Calculated properties

Crystal & Symmetry & Case & Theory & Surface energy [J/m²] \\
\hline
Zr3TiO8 & Cmmm & (010) surface, 10.2 Å film & GGA-PBEsol & 1.01 \\